Relaxed structures from a DFT study of WBr5 adsorbed on Si-terminated tetragonal WSi2(112) precovered with 3.2 N(CH3)2 per nm²

They can include metastable forms and reference structures, such as a clean host or a free molecule. Learned potentials proposed many of the starting structures, and made any amorphous part.

A slab (Br5C8H24N4Si60W25, net moment 0.7 μB), relaxed in rev-vdW-DF2 with the first 48 atoms held:
126
Lattice="12.8777 0 0 -3.2607 9.6582 0 0 0 30" pbc="T T F"
Si 3.079 3.092 6
Si 9.518 3.092 6
Si -0.154 6.311 6
Si 6.285 6.311 6
Si 3.051 9.531 6
Si 9.49 9.531 6
Si 5.51 2.3 6.67
Si 11.949 2.3 6.67
Si 2.276 5.519 6.67
Si 8.715 5.519 6.67
Si -0.957 8.739 6.67
Si 5.482 8.739 6.67
W 1.479 1.485 7.321
W 7.918 1.485 7.321
W 4.685 4.705 7.321
W 11.124 4.705 7.321
W 1.451 7.924 7.321
W 7.89 7.924 7.321
Si 3.887 0.671 7.973
Si 10.326 0.671 7.973
Si 0.654 3.89 7.973
Si 7.093 3.89 7.973
Si 3.86 7.109 7.973
Si 10.299 7.109 7.973
Si 3.085 3.098 8.643
Si 9.524 3.098 8.643
Si -0.148 6.317 8.643
Si 6.29 6.317 8.643
Si 3.057 9.537 8.643
Si 9.496 9.537 8.643
W 5.493 2.283 9.294
W 11.932 2.283 9.294
W 2.26 5.503 9.294
W 8.699 5.503 9.294
W -0.973 8.722 9.294
W 5.465 8.722 9.294
Si 1.462 1.468 9.946
Si 7.901 1.468 9.946
Si 4.668 4.688 9.946
Si 11.107 4.688 9.946
Si 1.435 7.907 9.946
Si 7.874 7.907 9.946
Si 3.893 0.676 10.616
Si 10.332 0.676 10.616
Si 0.66 3.896 10.616
Si 7.099 3.896 10.616
Si 3.866 7.115 10.616
Si 10.304 7.115 10.616
W 6.285 6.305 11.239
W 3.088 3.105 11.306
W 9.515 3.08 11.252
W -0.158 6.318 11.271
W 3.06 9.524 11.292
W 9.474 9.537 11.29
Si 5.502 2.295 11.854
Si 11.933 2.304 11.899
Si 2.271 5.508 11.889
Si 8.724 5.519 11.889
Si -0.972 8.731 11.907
Si 5.47 8.745 11.874
Si 4.679 4.7 12.648
Si 1.443 1.444 12.707
Si 7.927 1.455 12.703
Si 1.404 7.892 12.721
Si 11.128 4.687 12.8
Si 7.895 7.889 12.773
W 0.693 3.918 13.145
W 7.12 3.893 13.147
W 3.916 0.723 13.166
W 10.338 0.71 13.241
W 3.889 7.093 13.16
W 10.312 7.125 13.194
Si 9.533 3.11 13.819
Si 6.283 6.186 13.83
Si -0.178 6.282 13.878
Si 2.958 9.408 13.933
Si 9.498 9.482 13.919
Si 2.917 2.965 14.01
Si 5.674 2.202 14.33
Si 5.717 8.459 14.298
Si -0.611 2.21 14.533
Si 2.369 5.583 14.516
Si 8.84 5.506 14.579
Si -0.712 8.703 14.587
N 3.074 4.179 15.641
H 5.126 4.722 15.672
Br 9.35 0.999 16.011
H 7.547 3.543 16.122
W 4.108 8.886 16.102
H 1.159 3.415 16.166
H -1.276 4.33 16.176
N -0.765 2.287 16.27
N 8.621 5.332 16.289
N -0.708 8.673 16.321
H 3.188 1.007 16.419
C 4.33 4.436 16.364
H -1.246 6.661 16.613
H 12.64 0.285 16.68
Br 6.01 1.401 16.656
C 2.091 3.712 16.654
Br 2.282 7.14 16.681
Br 6.026 7.267 16.739
H 9.42 7.205 16.777
H 4.622 3.531 16.916
C 11.683 3.518 16.916
C 7.901 4.232 16.896
C 2.944 0.177 17.093
H 4.175 5.244 17.092
C 12.346 1.205 17.209
H 2.509 2.853 17.196
C -0.973 7.55 17.194
C 9.093 6.285 17.273
H 10.696 3.386 17.394
H 1.906 4.524 17.375
H 7.031 4.602 17.471
H 8.544 3.663 17.594
H -0.48 3.829 17.703
H 0.569 9.612 17.714
H 2.127 0.483 17.771
H 11.448 0.983 17.814
H -0.079 7.317 17.8
H 0.284 1.477 17.906
H 9.925 5.864 17.866
H -1.787 7.792 17.897
H 8.285 6.542 17.978
Br 4.241 9.204 18.7

A slab (Br5C8H24N4Si60W25, net moment 0.5 μB), relaxed in rev-vdW-DF2 with the first 48 atoms held:
126
Lattice="12.8777 0 0 -3.2607 9.6582 0 0 0 30" pbc="T T F"
Si 3.079 3.092 6
Si 9.518 3.092 6
Si -0.154 6.311 6
Si 6.285 6.311 6
Si 3.051 9.531 6
Si 9.49 9.531 6
Si 5.51 2.3 6.67
Si 11.949 2.3 6.67
Si 2.276 5.519 6.67
Si 8.715 5.519 6.67
Si -0.957 8.739 6.67
Si 5.482 8.739 6.67
W 1.479 1.485 7.321
W 7.918 1.485 7.321
W 4.685 4.705 7.321
W 11.124 4.705 7.321
W 1.451 7.924 7.321
W 7.89 7.924 7.321
Si 3.887 0.671 7.973
Si 10.326 0.671 7.973
Si 0.654 3.89 7.973
Si 7.093 3.89 7.973
Si 3.86 7.109 7.973
Si 10.299 7.109 7.973
Si 3.085 3.098 8.643
Si 9.524 3.098 8.643
Si -0.148 6.317 8.643
Si 6.29 6.317 8.643
Si 3.057 9.537 8.643
Si 9.496 9.537 8.643
W 5.493 2.283 9.294
W 11.932 2.283 9.294
W 2.26 5.503 9.294
W 8.699 5.503 9.294
W -0.973 8.722 9.294
W 5.465 8.722 9.294
Si 1.462 1.468 9.946
Si 7.901 1.468 9.946
Si 4.668 4.688 9.946
Si 11.107 4.688 9.946
Si 1.435 7.907 9.946
Si 7.874 7.907 9.946
Si 3.893 0.676 10.616
Si 10.332 0.676 10.616
Si 0.66 3.896 10.616
Si 7.099 3.896 10.616
Si 3.866 7.115 10.616
Si 10.304 7.115 10.616
W 6.276 6.312 11.243
W 3.069 3.089 11.253
W 9.516 3.105 11.296
W -0.152 6.311 11.258
W 3.054 9.528 11.257
W 9.505 9.535 11.257
Si 5.506 2.284 11.873
Si 11.964 2.294 11.875
Si 2.284 5.475 11.916
Si 8.688 5.538 11.896
Si -0.955 8.748 11.885
Si 5.468 8.74 11.887
Si 7.87 1.438 12.73
Si 4.663 4.716 12.688
Si 11.111 4.699 12.707
Si 1.534 1.506 12.781
Si 1.414 7.879 12.781
Si 7.842 7.893 12.818
W 10.361 0.692 13.123
W 7.103 3.936 13.138
W 3.93 0.664 13.154
W 0.677 3.92 13.206
W 3.887 7.117 13.162
W 10.315 7.152 13.151
Si 9.495 9.528 13.841
Si 9.381 2.943 13.946
Si 6.224 6.224 13.949
Si -0.236 6.285 13.854
Si 3.003 9.461 13.864
Si 5.3 2.576 14.31
Si 11.897 2.367 14.405
Si 8.805 5.568 14.412
Si 2.835 2.894 14.473
Si 2.227 5.69 14.543
Si 5.703 8.652 14.525
Si -0.879 8.799 14.55
H 8.069 8.134 15.843
W 8.52 3.803 16.135
H 0.953 1.357 16.187
N 2.648 2.612 16.203
N 6.061 8.682 16.232
H 1.237 9.48 16.205
Br 6.602 1.965 16.332
N 2.03 5.894 16.252
N -0.788 8.886 16.279
H 0.113 5.017 16.401
H 3.909 6.812 16.407
Br 6.477 5.359 16.632
C 1.367 2.209 16.748
Br 10.764 2.39 16.691
H 0.621 3.022 16.736
H 4.328 3.787 16.732
H -2.771 8.344 16.732
C 7.447 8.53 16.66
C 0.439 9.305 16.94
C 0.829 5.586 17.01
Br 10.081 5.626 16.976
C 3.024 6.616 17.026
H 4.148 9.082 17.019
H 7.873 9.491 16.999
C 3.505 3.235 17.201
C -1.84 8.612 17.241
H 0.325 6.512 17.337
H 2.622 7.578 17.386
C 5.184 8.974 17.353
H 3.545 0.575 17.513
H 7.501 7.81 17.494
H 0.772 8.529 17.652
H 1.49 1.899 17.799
H 2.935 3.95 17.815
H 8.745 0.256 17.852
H 3.946 2.488 17.889
H 1.062 4.998 17.915
H 3.343 6.036 17.911
H -1.558 7.783 17.914
H -2.024 9.494 17.877
H 5.239 8.16 18.101
Br 8.347 3.311 18.701

A slab (Br5C8H24N4Si60W25, net moment 0.7 μB), relaxed in rev-vdW-DF2 with the first 48 atoms held:
126
Lattice="12.8777 0 0 -3.2607 9.6582 0 0 0 30" pbc="T T F"
Si 3.079 3.092 6
Si 9.518 3.092 6
Si -0.154 6.311 6
Si 6.285 6.311 6
Si 3.051 9.531 6
Si 9.49 9.531 6
Si 5.51 2.3 6.67
Si 11.949 2.3 6.67
Si 2.276 5.519 6.67
Si 8.715 5.519 6.67
Si -0.957 8.739 6.67
Si 5.482 8.739 6.67
W 1.479 1.485 7.321
W 7.918 1.485 7.321
W 4.685 4.705 7.321
W 11.124 4.705 7.321
W 1.451 7.924 7.321
W 7.89 7.924 7.321
Si 3.887 0.671 7.973
Si 10.326 0.671 7.973
Si 0.654 3.89 7.973
Si 7.093 3.89 7.973
Si 3.86 7.109 7.973
Si 10.299 7.109 7.973
Si 3.085 3.098 8.643
Si 9.524 3.098 8.643
Si -0.148 6.317 8.643
Si 6.29 6.317 8.643
Si 3.057 9.537 8.643
Si 9.496 9.537 8.643
W 5.493 2.283 9.294
W 11.932 2.283 9.294
W 2.26 5.503 9.294
W 8.699 5.503 9.294
W -0.973 8.722 9.294
W 5.465 8.722 9.294
Si 1.462 1.468 9.946
Si 7.901 1.468 9.946
Si 4.668 4.688 9.946
Si 11.107 4.688 9.946
Si 1.435 7.907 9.946
Si 7.874 7.907 9.946
Si 3.893 0.676 10.616
Si 10.332 0.676 10.616
Si 0.66 3.896 10.616
Si 7.099 3.896 10.616
Si 3.866 7.115 10.616
Si 10.304 7.115 10.616
W 9.498 9.536 11.249
W 3.09 3.109 11.316
W 9.517 3.105 11.303
W -0.156 6.308 11.261
W 6.27 6.311 11.257
W 3.058 9.524 11.269
Si 5.503 2.295 11.902
Si 11.944 2.301 11.864
Si 2.275 5.511 11.911
Si 8.696 5.527 11.891
Si -0.951 8.729 11.88
Si 5.47 8.729 11.902
Si 1.457 1.438 12.669
Si 7.891 1.439 12.739
Si 4.696 4.722 12.686
Si 11.116 4.704 12.709
Si 1.402 7.892 12.791
Si 7.836 7.905 12.779
W 3.905 0.678 13.134
W 10.362 0.688 13.124
W 10.295 7.158 13.121
W 0.69 3.903 13.188
W 7.11 3.924 13.172
W 3.864 7.126 13.19
Si 9.461 9.512 13.835
Si 9.463 2.965 13.948
Si -0.293 6.3 13.887
Si 6.233 6.28 13.902
Si 3.021 9.48 13.868
Si 2.942 2.903 13.994
Si 11.995 2.304 14.393
Si 8.736 5.629 14.394
Si 5.639 2.344 14.507
Si 2.099 5.749 14.539
Si -1.059 8.93 14.515
Si 5.592 8.821 14.601
N 4.175 2.976 15.577
H 4.62 5.044 15.776
H 3.634 0.974 16.012
H 7.897 9.003 16.063
W 8.938 3.937 16.196
H 0.423 4.261 16.335
N 1.917 5.736 16.272
H 0.893 8.353 16.319
N 5.81 8.848 16.328
N -1.127 8.905 16.254
C 4.433 4.164 16.399
H 0.194 0.021 16.495
C 3.684 1.936 16.521
Br 7.084 2.057 16.535
H 3.501 7.052 16.476
Br 11.171 2.498 16.675
Br 10.658 5.772 16.688
H 2.678 2.206 16.88
Br 7.199 5.686 16.876
C 7.157 8.953 16.873
H 5.306 3.969 17.034
H 3.571 4.323 17.045
C 1.057 4.839 17.017
C 0.034 8.466 16.998
C 2.746 6.573 17.106
H 3.826 8.924 17.054
C -2.247 9.268 17.098
H 4.374 1.884 17.378
C 4.851 8.809 17.418
H 10.505 0.191 17.504
H -0.148 7.493 17.489
H 7.398 8.078 17.497
H 1.652 4.13 17.629
H 2.163 7.35 17.628
H 0.403 5.392 17.711
H -2.633 8.403 17.669
H 1.317 0.392 17.823
H 0.304 9.192 17.79
H 3.264 5.994 17.892
H 4.94 7.868 17.993
H 5.054 9.644 18.112
Br 8.979 3.547 18.784

A slab (Br5C8H24N4Si60W25, net moment 1.4 μB), relaxed in rev-vdW-DF2 with the first 48 atoms held:
126
Lattice="12.8777 0 0 -3.2607 9.6582 0 0 0 30" pbc="T T F"
Si 3.079 3.092 6
Si 9.518 3.092 6
Si -0.154 6.311 6
Si 6.285 6.311 6
Si 3.051 9.531 6
Si 9.49 9.531 6
Si 5.51 2.3 6.67
Si 11.949 2.3 6.67
Si 2.276 5.519 6.67
Si 8.715 5.519 6.67
Si -0.957 8.739 6.67
Si 5.482 8.739 6.67
W 1.479 1.485 7.321
W 7.918 1.485 7.321
W 4.685 4.705 7.321
W 11.124 4.705 7.321
W 1.451 7.924 7.321
W 7.89 7.924 7.321
Si 3.887 0.671 7.973
Si 10.326 0.671 7.973
Si 0.654 3.89 7.973
Si 7.093 3.89 7.973
Si 3.86 7.109 7.973
Si 10.299 7.109 7.973
Si 3.085 3.098 8.643
Si 9.524 3.098 8.643
Si -0.148 6.317 8.643
Si 6.29 6.317 8.643
Si 3.057 9.537 8.643
Si 9.496 9.537 8.643
W 5.493 2.283 9.294
W 11.932 2.283 9.294
W 2.26 5.503 9.294
W 8.699 5.503 9.294
W -0.973 8.722 9.294
W 5.465 8.722 9.294
Si 1.462 1.468 9.946
Si 7.901 1.468 9.946
Si 4.668 4.688 9.946
Si 11.107 4.688 9.946
Si 1.435 7.907 9.946
Si 7.874 7.907 9.946
Si 3.893 0.676 10.616
Si 10.332 0.676 10.616
Si 0.66 3.896 10.616
Si 7.099 3.896 10.616
Si 3.866 7.115 10.616
Si 10.304 7.115 10.616
W -0.15 6.311 11.249
W 3.082 3.095 11.258
W 9.516 3.097 11.262
W 6.286 6.314 11.269
W 3.054 9.531 11.258
W 9.496 9.534 11.256
Si 5.51 2.309 11.875
Si 11.949 2.299 11.879
Si 2.281 5.518 11.875
Si 8.711 5.523 11.89
Si -0.96 8.742 11.88
Si 5.476 8.745 11.893
Si 7.906 1.446 12.787
Si 1.46 1.454 12.801
Si 4.666 4.681 12.772
Si 11.109 4.668 12.779
Si 1.421 7.901 12.761
Si 7.883 7.889 12.789
W 3.911 0.692 13.155
W 10.354 0.693 13.158
W 0.678 3.912 13.161
W 7.119 3.921 13.173
W 3.88 7.137 13.161
W 10.332 7.125 13.153
Si -0.178 6.269 13.844
Si 9.519 3.037 13.864
Si 3.069 3.051 13.868
Si 6.285 6.271 13.877
Si 3.034 9.46 13.876
Si 9.478 9.459 13.863
Si 5.676 2.224 14.346
Si 2.324 5.548 14.351
Si -0.748 2.232 14.517
Si 8.983 5.428 14.536
Si -0.778 8.677 14.522
Si 5.728 8.651 14.533
N -0.688 2.197 16.241
N -0.648 8.615 16.248
N 5.443 8.718 16.25
H 9.018 1.144 16.312
N 8.826 5.455 16.26
H 11.33 0.276 16.448
H 3.238 0.968 16.379
H 0.075 4.157 16.37
H 9.257 7.52 16.371
H 8.318 3.418 16.489
H -1.313 6.62 16.489
H 5.005 6.668 16.525
C 8.482 0.362 16.87
H 7.401 0.622 16.876
H 3.661 7.768 16.937
C 3.191 0.064 17.001
C 11.851 1.035 17.05
C -0.142 3.3 17.022
C 8.25 4.368 17.038
C 8.753 6.736 16.956
C 4.765 7.647 16.965
H 7.7 7.046 17.108
C -0.792 7.408 17.052
H 7.18 4.553 17.265
H 0.956 9.483 17.346
H 0.2 7.022 17.361
H -0.115 0.575 17.478
H 0.793 3.003 17.534
H -0.863 3.615 17.799
H 2.578 0.277 17.894
H 8.839 0.361 17.913
H 11.196 1.327 17.888
H 9.232 6.666 17.947
H 8.789 4.26 17.996
H -1.368 7.619 17.97
H 5.08 7.643 18.023
Br 7.388 8.523 19.858
Br 1.24 1.439 20.29
Br 10.814 2.105 20.982
Br -2.36 7.751 21.015
W 12.293 0.098 21.15
Br 8.839 9.633 23.518

A slab (C8H24N4Si60W24), relaxed in rev-vdW-DF2 with the first 48 atoms held:
120
Lattice="12.8777 0 0 -3.2607 9.6582 0 0 0 30" pbc="T T F"
Si 3.079 3.092 6
Si 9.518 3.092 6
Si -0.154 6.311 6
Si 6.285 6.311 6
Si 3.051 9.531 6
Si 9.49 9.531 6
Si 5.51 2.3 6.67
Si 11.949 2.3 6.67
Si 2.276 5.519 6.67
Si 8.715 5.519 6.67
Si -0.957 8.739 6.67
Si 5.482 8.739 6.67
W 1.479 1.485 7.321
W 7.918 1.485 7.321
W 4.685 4.705 7.321
W 11.124 4.705 7.321
W 1.451 7.924 7.321
W 7.89 7.924 7.321
Si 3.887 0.671 7.973
Si 10.326 0.671 7.973
Si 0.654 3.89 7.973
Si 7.093 3.89 7.973
Si 3.86 7.109 7.973
Si 10.299 7.109 7.973
Si 3.085 3.098 8.643
Si 9.524 3.098 8.643
Si -0.148 6.317 8.643
Si 6.29 6.317 8.643
Si 3.057 9.537 8.643
Si 9.496 9.537 8.643
W 5.493 2.283 9.294
W 11.932 2.283 9.294
W 2.26 5.503 9.294
W 8.699 5.503 9.294
W -0.973 8.722 9.294
W 5.465 8.722 9.294
Si 1.462 1.468 9.946
Si 7.901 1.468 9.946
Si 4.668 4.688 9.946
Si 11.107 4.688 9.946
Si 1.435 7.907 9.946
Si 7.874 7.907 9.946
Si 3.893 0.676 10.616
Si 10.332 0.676 10.616
Si 0.66 3.896 10.616
Si 7.099 3.896 10.616
Si 3.866 7.115 10.616
Si 10.304 7.115 10.616
W 3.084 3.092 11.251
W 9.519 3.094 11.269
W -0.149 6.314 11.257
W 6.288 6.311 11.258
W 3.055 9.533 11.258
W 9.488 9.535 11.264
Si 5.513 2.298 11.876
Si 11.946 2.301 11.886
Si 2.273 5.522 11.876
Si 8.708 5.527 11.892
Si -0.958 8.739 11.879
Si 5.483 8.746 11.875
Si 1.463 1.446 12.784
Si 7.899 1.46 12.769
Si 4.657 4.681 12.761
Si 11.116 4.671 12.778
Si 1.434 7.892 12.797
Si 7.88 7.886 12.787
W 3.913 0.691 13.165
W 10.355 0.702 13.176
W 0.686 3.904 13.154
W 7.114 3.916 13.162
W 3.884 7.131 13.154
W 10.329 7.13 13.159
Si 3.059 3.049 13.843
Si 9.518 3.05 13.871
Si -0.16 6.237 13.86
Si 6.272 6.244 13.876
Si 3.045 9.489 13.866
Si 9.497 9.476 13.869
Si 5.645 8.664 14.347
Si 5.571 2.318 14.354
Si -0.681 2.222 14.526
Si 2.463 5.447 14.507
Si 8.979 5.416 14.522
Si -0.752 8.647 14.517
N 2.579 5.408 16.246
N 12.035 2.255 16.259
N 8.724 5.471 16.253
H 3.07 7.454 16.349
H 8.976 7.561 16.311
N -0.678 8.606 16.251
H 3.405 0.88 16.366
H -0.264 4.278 16.373
H 11.359 0.268 16.454
H 2.07 3.373 16.494
H 8.323 3.414 16.51
H -1.518 6.68 16.457
C 8.472 6.762 16.875
H 7.385 6.993 16.901
C 3.12 0.051 17.028
C 11.37 1.211 17.019
C -0.812 3.53 16.964
C 2.55 4.195 17.045
C 8.087 4.382 16.975
H 6.981 4.486 16.988
C 3.076 6.558 16.985
H 11.042 3.919 17.142
C -1.028 7.455 17.064
H 10.316 1.476 17.247
H 3.575 3.876 17.326
H 4.115 6.398 17.341
H -0.125 7.012 17.532
H 0.756 9.397 17.599
H 2.369 0.423 17.753
H -0.313 3.417 17.943
H 2.441 6.749 17.871
H 8.845 6.771 17.915
H -1.72 7.744 17.877
H 11.894 1.042 17.977
H 1.981 4.359 17.979
H 8.443 4.364 18.021
